First-principles data

[DFT-r2SCAN] CsLaSn2O6 (space group I-42m) (remark: doubtful): directionally averaged hole effective mass (harmonic mean) = 1.983 m0
[mBJ] cubic ZrO2 (space group Fm-3m), at 10 GPa: directionally averaged hole effective mass (harmonic mean) = 0.744 m0
[PBEsol+D3] GaP (space group R-3m), at 12 GPa: directionally averaged hole effective mass (harmonic mean) = 0.249 m0; vs experiment: GaP (sphalerite, F-43m) at ambient pressure: hole mass 0.67 m_e
[GLLB-SC] AlN, +3.6% shear strain between [0001] and [11-20]: directionally averaged hole effective mass (harmonic mean) = 0.776 m0
[PBEsol+U] MgPbHfTiO6 (space group F-43m) (remark: doubtful): directionally averaged hole effective mass (harmonic mean) = 1.596 m0
[GFN1-xTB (tight binding)] GeSi2N4 (space group Cc) (remark: doubtful): directionally averaged hole effective mass (harmonic mean) = 2.780 m0
[mBJ] GeSn2N4 (space group P2_1/m) (remark: doubtful): directionally averaged hole effective mass (harmonic mean) = 3.759 m0
[r2SCAN+D4] MgZnO2 (space group P3m1), -3% biaxial strain in the (10-10) plane, other dimensions held: directionally averaged hole effective mass (harmonic mean) = 1.286 m0
[DFT-r2SCAN] Rb3Sb (space group Fm-3m), at 2 GPa: directionally averaged hole effective mass (harmonic mean) = 0.885 m0
[DFT-PBEsol] Ge3SiO8 (space group C2), +1% biaxial strain in the (001) plane: directionally averaged hole effective mass (harmonic mean) = 2.784 m0, E_strained − E_unstrained = 0.215 meV per atom, average in-plane stress (tensile positive) = 0.450 GPa
[DFT-PBEsol] Zr3Si3N8 (space group R3): directionally averaged hole effective mass (harmonic mean) = 1.501 m0
[PBE+D3(BJ)] Ga4TeSe3 (space group P3m1), +1.5% uniaxial strain along [1-100], other dimensions held: directionally averaged hole effective mass (harmonic mean) = 0.128 m0, E_strained − E_unstrained = 1.360 meV per atom, axial stress under uniaxial loading (tensile positive) = 1.252 GPa